With HSE06, we obtain for Cs2RbMgBr5 in Immm a theoretical smallest direct gap of 4.91 eV and a bandgap calculated with spin–orbit coupling (SOC) of 4.88 eV. Calculations on CeIr3B2 in P6/mmm with r2SCAN yield an avg. Bader vol. (Ce) of 17.3 Å³, an avg. Bader vol. (Ir) of 16.8 Å³ and an avg. Bader vol. (B) of 6.9 Å³.